DFT results

We ran r²SCAN on a single additional Na atom in tantalum disilicide (P6222, No. 180) (occupying a Si site after displacing its Si atom) and found that its magnetic moment of Na is 0 μB, its relaxation volume is 23.9 Å³, its shortest Na-Si distance is 2.31 Å and its shortest Na-Ta distance is 2.54 Å.